Computed values

[DD-PBE0 on HSE06 geometries] wurtzite gallium nitride, Cr-on-Ga substitution (Cr_{Ga}), charge +1, spin 1, about C3v symmetry, nucleus: Cr with 4 N at 1.87 to 1.88 Å, part of the defect and with the most spin (remark: not checked against measurements): chromium-53 nuclear quadrupole coupling constant (NQCC) = -0.89 MHz
[HSE06 hybrid DFT] monoclinic hafnium oxide (P21/c, No. 14), Cr-on-Hf substitution (Cr_{Hf}), charge -1, spin 3/2, about C1 symmetry, nucleus: Cr with 6 O at 1.92 to 2.23 Å, part of the defect and with the most spin (remark: not checked against measurements): chromium-53 nuclear quadrupole coupling constant (NQCC) = 5.13 MHz, quadrupolar asymmetry parameter ηQ = 0.32
[PBEsol on HSE06 geometries] diamond cubic Si (Fd-3m), Cr on Si's site, charge 0, spin 1, about Td symmetry, nucleus: Cr with 4 Si at 2.44 to 2.45 Å, part of the defect and with the most spin (remark: not checked against measurements; may be spin-contaminated): chromium-53 nuclear quadrupole coupling constant (NQCC) = 0.00 MHz
[r²SCAN on HSE06 geometries] β-silicon nitride, Cr-on-Si substitution (Cr_{Si}), charge 0, spin 1, about Cs symmetry, nucleus: Cr with 4 N at 1.79 to 1.84 Å, part of the defect and with the most spin (remark: not checked against measurements): chromium-53 nuclear quadrupole coupling constant (NQCC) = 7.08 MHz
[HSE06 hybrid DFT] bixbyite indium oxide, Cr-on-In substitution (Cr_{In}), charge 0, spin 3/2, on the In site with 6 O at a mean 2.18 Å, about S6 symmetry, nucleus: Cr with 6 O at 2.05 Å, part of the defect and with the most spin (remark: not checked against measurements): chromium-53 nuclear quadrupole coupling constant (NQCC) = -3.96 MHz, quadrupolar asymmetry parameter ηQ = 0.00
[PBEsol on HSE06 geometries] InGaZnO4 (IGZO) (P2/m, No. 10), Cr-on-Ga substitution (Cr_{Ga}), Ga and Zn ordered in rows, charge +2, spin 1/2, about Cs symmetry, nucleus: Cr with 5 O at 1.63 to 2.15 Å, part of the defect and with the most spin (remark: not checked against measurements): chromium-53 nuclear quadrupole coupling constant (NQCC) = -26.0 MHz
[PBEsol on HSE06 geometries] alpha-quartz silica (P3221, No. 154), Cr-on-Si substitution (Cr_{Si}), charge 0, spin 1, about C2 symmetry, nucleus: Cr with 4 O at 1.74 Å, part of the defect and with the most spin (remark: not checked against measurements): chromium-53 nuclear quadrupole coupling constant (NQCC) = 2.20 MHz